Computed values

Task: estimate the r2SCAN+rVV10 result for the band of the Si-O stretch of OH bonded to La and Si (2 modes per cell) at the reacting site before the step La-O-H* + Hf(NMe2)4 → La-O-Hf(NMe2)3* + HNMe2 (earlier: LaCp3 binds at O-H and loses Cp as CpH, then H2O replaces the grafted group's Cp with OH, releasing CpH (twice)) on α-cristobalite SiO2(101) with 4.9 single silanols per nm² (1.6 nm² cell) (remark: such values missed their lab check in r2SCAN+rVV10; other bonds also changed, which the equation doesn't show).
Answer: intensity-weighted band centre (harmonic) 947 1/cm and harmonic wavenumber with deuterium substituted for hydrogen 940 1/cm